Calculated properties

## Mo2 Nb1 Ta1 (No. 47), neutral Ta-on-Mo antisite (next to 4 Mo and 4 Nb), 32-atom simulation cell
vdW-DF2 results
DOS within ~0.4 eV of E_F: 0.757 states/eV per atom

## lanthanum antimonide (LaSb) (No. 123), (110) face, 14.6 Å thick film
optB86b-vdW results
remark: doubtful
work function φ: 3.68 eV

## Co1 Cu2 Pt1 (No. 139)
r2SCAN results
unit-cell parameter a: 3.647 Å
cell length c: 7.592 Å
density ρ: 12.53 g/cm³
average nearest-neighbor distance ⟨d_NN⟩: 2.579 Å
minimum nearest-neighbour distance: 2.579 Å

## Cs1 Cu1 K4 O2 Se1 (No. 123), substitutional As on the O site, 1 in every 8 substituted
SCAN+rVV10 results
calculated max. energy gap near E_F: 1.070 eV
calculated HOMO-LUMO gap: 0.000 eV

## Ag2 Cd1 Ge1 S4 (No. 31), substitutional Be on the Ge site, 1 in every 4 substituted
r2SCAN+rVV10 results
remark: doubtful: the moment doesn't fit the electron count, so bands are partly filled on this k-mesh
M_tot per cell: 0.863 μ_B
largest single-site spin moment (m_max): 0.156 μ_B

## thortveitite-type scandium pyrogermanate, substitutional Cu on the Ge site, Cu doping level: 25%
r2SCAN results
calculated max. energy gap near E_F: 3.707 eV
calculated HOMO-LUMO gap: 0.710 eV

## Mn1 Rh2 Ti3 (No. 123), neutral Ti-on-Mn antisite, 24-atom simulation cell
HSE06 results
DOS within ~0.4 eV of E_F: 0.558 states/eV per atom

## Ti3Se5Te (P31m)
r2SCAN+D3(BJ) results
DOS within ~0.4 eV of E_F: 0.347 states/eV per atom

## K1 Mn1 O5 Y2 (No. 71)
r2SCAN-L results
calculated band gap: 0.00 eV

## Al2 Ga2 In3 P7 (No. 160)
r2SCAN results
unit-cell parameter a: 3.995 Å
cell length c: 68.77 Å

## In2S3, As substituting for S (site 3 of 3) in a sheet, 1 in 12
PBEsol results
remark: doubtful
ionization potential: 5.89 eV

## Al3 Co3 Ga1 (No. 166), neutral Co-site vacancy, 28-atom simulation cell, with respect to the elemental phases
PBEsol results
formation energy: 0.73 eV